DFT results

* Sr2Pd2Cd intermetallic in Immm, orthorhombic: r2SCAN average volume per atom 25.4 Å³/atom
* lithium manganese oxide LiMnO3 in Cc, monoclinic: r2SCAN total magnetic moment per atom 0.00 μ_B/atom
* Ba2Pd3O4Br2 in I4/mmm: r2SCAN density 5.58 g/cm3, energy above the convex hull of competing phases 137 meV per atom, atomisation energy per atom 4.21 eV per atom, total density of states (TDOS) at E_F 0.35 per eV per atom
* Na3PSe4 in P-421c, tetragonal: an optimally tuned hybrid (PBE-based, with a spin-orbit correction) calculated direct–fundamental bandgap difference (optimally tuned hybrid functional) 0.00 eV
* 3R-Ta2CS2 in R-3m: PBE heat of formation -0.91 eV per atom
* YbF2 in Fm-3m: r2SCAN+rVV10 heat of formation -4.07 eV per atom [measured: formation enthalpy -1184 kJ/mol (298 K)]
* lithium manganese aluminum fluoride LiMnAlF6 in P312, trigonal: r2SCAN+U average volume per atom 10.6 Å³/atom
* lithium cobalt iron oxide LiCoFeO3 in C2/m, monoclinic, gap: HSE06, wavelength: 589, thickness: 500: an independent-particle absorption spectrum (r2SCAN+U, shifted to HSE06's gap) Abbe number 12.6
* cubic double perovskite Ba2ZnWO6: PBE total magnetic moment per atom 0.00 μ_B/atom
* scandium manganese iron phosphide ScMn3Fe3P4 in P-6m2, hexagonal: r2SCAN density 6.11 g/cm3, atomisation energy per atom 4.42 eV per atom, total density of states (TDOS) at E_F 0.32 per eV per atom
* Na5Fe3O8 in P-1: r2SCAN+U density 4.01 g/cm3
* sodium copper chloride Na2CuCl4 in C2/m, monoclinic: r2SCAN average volume per atom 23.8 Å³/atom